Q: What does rev-vdW-DF2 give for an adsorbed Br atom on the Si-terminated Mo₃Si(110) surface precovered with 11.8 O atoms/nm² (A = 1.35 nm²) (remark: the surface itself rearranges; the layer has a lower arrangement that the search missed)?
A: The shortest Br-Si distance (adsorbate Br, surface Si) is 2.25 Å.